First-principles data

At the DFT-r2SCAN level, PbSiGe$_{2}$ in Pmm2 ((001)-plane biaxial strain: -1.5%) shows a density of electronic states g(E) within roughly 0.2 eV on either side of the Fermi level of 0.078 states/eV per atom, an energy difference ΔE with respect to the unstrained lattice of 3.950 meV atom⁻¹ and a mean biaxial stress (tension positive) of -1.620 GPa. At the PET-MAD-S 1.6 (machine-learned potential) level, Y$_{2}$ScAlN$_{4}$ in Pmmm shows an incompressibility of 173 GPa. According to DFT-PBEsol, Sn$_{2}$As$_{3}$O$_{10}$ in Cm has a density of electronic states g(E) within roughly 0.4 eV on either side of the Fermi level of 0.179 states/eV per atom. At the r²SCAN+D3(BJ) level, Te$_{2}$O$_{2}$SeS in Pm ((001)-plane biaxial strain: +1%) shows an energy at which optical absorption first reaches 10 per micrometre of 2.419 eV, an optical reflectivity at a wavelength of 589 nm of 34.15 %, a 589 nm refractive index of 3.805, an extinction coefficient at 589 nm of 0.164, a 193 nm refractive index of 1.101 and an extinction coefficient at 193 nm of 1.735.